DFT results

monoclinic La$_{2}$SiO$_{5}$ (100) on orthorhombic Sr$_{3}$GeO (010), coincidence cell 2 was studied in r2SCAN+rVV10, where its shortest interatomic distance across the interface equals 2.35 Å and its dipole-induced potential shift at the interface equals -0.422 eV.
cubic MgAu (110) on monoclinic Y$_{2}$SiO$_{5}$ (20$\bar{1}$) was studied in r2SCAN+rVV10, where its shortest interatomic distance across the interface equals 1.99 Å and its dipole-induced potential shift at the interface equals 0.966 eV.
a hexagonal PtSn(10-10)/rhombohedral LiCoO2(10-14) junction was studied in r2SCAN+rVV10, where its shortest interatomic distance across the interface equals 2.12 Å and its dipole-induced potential shift at the interface equals 0.295 eV.
Within r2SCAN+rVV10, P42/mnm RuO2(100) on R-3 BiI3(01-12) is found to have a shortest interatomic distance across the interface of 2.22 Å and a dipole-induced potential shift at the interface of 0.302 eV.
B2 PrHg (110) on cubic BaF$_{2}$ (111) was studied in r2SCAN+rVV10, where its shortest interatomic distance across the interface equals 2.39 Å and its dipole-induced potential shift at the interface equals 0.973 eV.
Within r2SCAN+rVV10, tetragonal Sr$_{2}$Nb$_{5}$O$_{9}$ (001) on rhombohedral GeTe (11$\bar{2}$0) is found to have a shortest interatomic distance across the interface of 3.26 Å and a dipole-induced potential shift at the interface of -2.31 eV.
P6/mmm HfB2(11-20) on I-42d SiO2(110) was studied in r2SCAN+rVV10, where its shortest interatomic distance across the interface equals 1.49 Å.
Within r2SCAN+rVV10, tetragonal TiAl (001) on tetragonal Bi$_{2}$OS$_{2}$ (001) is found to have a shortest interatomic distance across the interface of 2.51 Å and a dipole-induced potential shift at the interface of 0.935 eV.
rhombohedral Ni$_{3}$S$_{2}$ (10$\bar{1}$1) on tetragonal BaO$_{2}$ (110) was studied in r2SCAN+rVV10, where its shortest interatomic distance across the interface equals 1.94 Å and its dipole-induced potential shift at the interface equals 1.97 eV.
3C-Ag (111) on monoclinic Ta$_{2}$O$_{5}$ (100) was studied in r2SCAN+rVV10, where its shortest interatomic distance across the interface equals 2.43 Å and its dipole-induced potential shift at the interface equals 0.201 eV.
Fm-3m Pb(111) on P42/ncm AuI(001) was studied in r2SCAN+rVV10, where its shortest interatomic distance across the interface equals 3.69 Å and its dipole-induced potential shift at the interface equals -0.158 eV.
P-Ti$_{3}$AlC (100) on rhombohedral Bi$_{2}$Se$_{3}$ (0001) was studied in r2SCAN+rVV10, where its shortest interatomic distance across the interface equals 2.53 Å and its dipole-induced potential shift at the interface equals -0.872 eV.
Within r2SCAN+rVV10, face-centered cubic Pt (100) on tetragonal Cu$_{2}$CdSiTe$_{4}$ (001) is found to have a shortest interatomic distance across the interface of 2.57 Å and a dipole-induced potential shift at the interface of 1.03 eV.
Within r2SCAN+rVV10, Cu3Au-type HfIr$_{3}$ (111) on hexagonal BaAgSb (0001) is found to have a shortest interatomic distance across the interface of 3.14 Å and a dipole-induced potential shift at the interface of 3.33 eV.
P63/mmc Zn(0001) on I41/a SrWO4(001) was studied in r2SCAN+rVV10, where its shortest interatomic distance across the interface equals 2.25 Å and its dipole-induced potential shift at the interface equals 0.543 eV.
TaN (10$\bar{1}$0) [P$\bar{6}$m2] on zircon-type HfSiO$_{4}$ (110) was studied in r2SCAN+rVV10, where its shortest interatomic distance across the interface equals 1.87 Å and its dipole-induced potential shift at the interface equals -0.580 eV.